{"formula": "Sr4NiO6", "sg": "R-3c", "case": "Se substituting for O, 8.33% Se", "xc": "LDA+U", "remark": "doubtful: the moment doesn't fit the electron count, so bands are partly filled on this k-mesh", "net spin moment of the cell [μB]": 0.667, "largest spin moment on one atom [μB]": 0.556}
{"formula": "SrPt2CuGa", "sg": "I-4m2", "case": "(100) surface, 6.3 Å film", "xc": "PBEsol", "surface energy [J/m2]": 1.14}
{"formula": "tetragonal Sc2RhPd", "sg": "No. 123", "xc": "HSE03", "density of states within about 0.4 eV of the Fermi level [states/eV per atom]": 0.482}
{"formula": "rhombohedral Ti3Ag3S8", "sg": "No. 166", "xc": "N12", "density of states within about 0.4 eV of the Fermi level [states/eV per atom]": 0.353}
{"formula": "Al7P5As2", "sg": "R3m", "case": "neutral Al interstitial, 56-atom cell", "xc": "LDA", "remark": "doubtful", "net spin moment of the cell [μB]": 0.000, "largest spin moment on one atom [μB]": 0.000}
{"formula": "rhombohedral CdZn2S2Se", "sg": "No. 160", "case": "(11-20) facet, 7.9 Å film", "xc": "HSE06", "mean distance to the nearest neighbour [Å]": 2.356, "distance between the film's outermost nuclei [Å]": 6.931, "shortest distance between two atoms [Å]": 2.255}
{"formula": "Fe6CoPtNi4", "sg": "Cm", "case": "neutral Fe vacancy (site 3 of 6), 36-atom cell", "xc": "HSE06", "remark": "doubtful: the cells may be in different spin or electronic states, so their differences needn't come from the stated change", "density of states within about 0.4 eV of the Fermi level [states/eV per atom]": 0.340, "spin polarisation near the Fermi level [%]": -36.05, "net spin moment of the cell [μB]": 68.75, "largest spin moment on one atom [μB]": 3.409}
{"formula": "orthorhombic Sr2Fe3O3S2", "sg": "No. 55", "case": "neutral Sr vacancy, 40-atom cell, from the pure elements", "xc": "r2SCAN", "remark": "doubtful: it includes the strain energy of another functional's geometry", "formation energy [eV]": 3.95}
{"formula": "hexagonal BaGa", "sg": "No. 194", "case": "(11-20) facet, 16.8 Å film", "xc": "HSE06", "theoretical band gap [eV]": 0.00}
{"formula": "orthorhombic ordered Ba0.5Sr0.5Au2", "sg": "No. 71", "case": "(100) facet, 9.5 Å film", "xc": "PBEsol", "work function [eV]": 3.37}
{"formula": "tetragonal Fe8Pt", "sg": "No. 139", "case": "(100) facet, 17.1 Å film", "xc": "MEAM (force field)", "surface energy [J/m2]": 2.50}
{"formula": "monoclinic Y2Zr2O7", "sg": "No. 12", "case": "(010) facet, 9.4 Å film", "xc": "PBEsol", "electron affinity [eV]": 2.11}
{"formula": "KNaCdSnS4", "sg": "I-4", "case": "(100) surface, 13.9 Å film", "xc": "HSE06", "electron affinity [eV]": 3.72}
{"formula": "trigonal V2SnO6", "sg": "No. 162", "case": "(11-20) facet, 7.3 Å film", "xc": "HSE06", "remark": "doubtful: this k-mesh is coarse for a metal", "electron affinity [eV]": 5.01}
{"formula": "Co3Ni2O8", "sg": "C2/m", "xc": "r2SCAN", "formation energy [eV/atom]": -1.16}
{"formula": "cubic Cu3AsS4", "sg": "No. 215", "case": "Cu-site Ir, 1 in 12", "xc": "r2SCAN+SOC", "remark": "doubtful: it includes the strain energy of another functional's geometry", "substitution energy [eV]": 1.29}
{"formula": "BaCuPS4", "sg": "I-4", "case": "(100) surface, 13.5 Å film", "xc": "HSE06", "theoretical band gap [eV]": 3.39}
{"formula": "monoclinic ordered Cd0.6Zn0.4Te", "sg": "No. 8", "xc": "PET-MAD-S 1.6 (machine-learned potential)", "volume [Å³/atom]": 32.4}
{"formula": "Na3InP2O8", "sg": "C2/m", "case": "Se substituting for O (site 3 of 3), 1 in 24", "xc": "MACE-MPA-0+D3(BJ) (machine-learned potential)", "substitution energy [eV]": 4.19}
{"formula": "Sr4Pd6Zn2Al7Ga", "sg": "I-42m", "xc": "HSE06", "volume [Å³/atom]": 20.4}
{"formula": "monoclinic CaCdI4", "sg": "No. 12", "case": "nanosheet, 1 layer", "xc": "rVV10", "cleavage energy [J/m2]": 0.25}
{"formula": "hexagonal Sc2RuAl3", "sg": "No. 194", "case": "Al-site Cd, 16.7% Cd", "xc": "LDA", "remark": "doubtful: the average over energy may be far from the value at the Fermi level itself, and can even change the other way", "density of states within about 0.4 eV of the Fermi level [states/eV per atom]": 0.685}
{"formula": "hexagonal Ba2IrO6", "sg": "No. 186", "case": "Ir-site Rh, 1 in 4", "xc": "HSE12", "remark": "doubtful: the cell isn't fully relaxed", "density of states within about 0.4 eV of the Fermi level [states/eV per atom]": 0.186, "spin polarisation near the Fermi level [%]": -99.56, "net spin moment of the cell [μB]": 2, "largest spin moment on one atom [μB]": 1.269}
{"formula": "tetragonal Na2CdTiO4", "sg": "No. 82", "case": "Na-site Pb (site 2 of 2), 25% Pb", "xc": "PBEsol", "net spin moment of the cell [μB]": 0.919, "largest spin moment on one atom [μB]": 0.090}
{"formula": "monoclinic W4MoS6Te4", "sg": "No. 8", "xc": "HSE06+D3(BJ)", "theoretical band gap [eV]": 1.27}
{"formula": "trigonal Nb4MoCN4", "sg": "No. 156", "case": "neutral Mo vacancy, 40-atom cell, from the pure elements", "xc": "rev-vdW-DF2", "remark": "doubtful: it includes the strain energy of another functional's geometry", "formation energy [eV]": 4.96}
{"formula": "monoclinic Hf2PtSe4Te2", "sg": "No. 8", "case": "nanosheet, 2 layers", "xc": "rVV10", "remark": "doubtful", "electron affinity [eV]": 4.74}
{"formula": "orthorhombic BiVO4", "sg": "No. 52", "case": "vanadium-site Mo, 1 in 8", "xc": "PBEsol+DMFT", "largest lasting moment of a d shell in the paramagnet [μB]": 0.432, "largest instantaneous moment of a d shell [μB]": 1.519}
{"formula": "trigonal Mg2Ga2S5", "sg": "No. 164", "xc": "HSE06+D3", "theoretical smallest direct gap [eV]": 2.442, "hole mass (harmonic mean over directions) [m_e]": 0.815}
{"formula": "monoclinic Fe5Pd", "sg": "No. 10", "xc": "r2SCAN+rVV10", "volume [Å³/atom]": 12.4}
{"formula": "orthorhombic Sc2O2ClBr", "sg": "No. 25", "case": "nanosheet, 2 layers", "xc": "N12", "hole mass (harmonic mean over directions) [m_e]": 1.222}
{"formula": "rhombohedral HfZr2Ti5N8", "sg": "No. 160", "xc": "PET-OMat-S (machine-learned potential)", "bulk modulus [GPa]": 253}